According to HSE06, P on Sc's site in ScAl7N8 in Cm (an ordered alloy) has a nearest-neighbor P-N distance (charge state +2) of 1.68 Å, a displacement of P from the lattice site in charge state +2 of 0.06 Å, a nearest-neighbor P-N distance (charge state 0) of 1.76 Å and a displacement of P from the lattice site in charge state 0 of 0.05 Å.
At the DD-RSH-CAM level, interstitial P in alpha-Si₃N₄ shows a nearest-neighbor P-N distance (charge state +3) of 1.80 Å, a nearest-neighbor P-N distance (charge state +2) of 1.77 Å, a nearest-neighbor P-N distance (charge state +1) of 1.84 Å, a nearest-neighbor P-N distance (charge state 0) of 1.84 Å, a nearest-neighbor P-N distance (charge state -1) of 1.88 Å and a nearest-neighbor P-Si distance (charge state -3) of 2.17 Å.
At the HSE06 level, P on the N site in Ta₃N₅ in No. 63 (8f Wyckoff site, 4 Ta neighbours, mean distance 2.12 Å) shows a nearest-neighbor P-N distance (charge state +6) of 1.63 Å, a displacement of P from the lattice site in charge state +6 of 2.02 Å, a nearest-neighbor P-N distance (charge state +4) of 1.70 Å, a displacement of P from the lattice site in charge state +4 of 2.03 Å, a nearest-neighbor P-Ta distance (charge state 0) of 2.31 Å and a displacement of P from the lattice site in charge state 0 of 0.48 Å.